Computed values

RPBE on rescaled rev-vdW-DF2 geometries run on Si/Ti-terminated C54-TiSi2(131) with one Ti atom at 4.6 Å depth replaced by Ge, axes chosen so that a < b < c (remark: the same calculation in rev-vdW-DF2 missed its lab check on pure metals) finished: substitutional energy of Ge at the Ti site (μ_Ge and μ_Ti from the pure solids) = 3.85 eV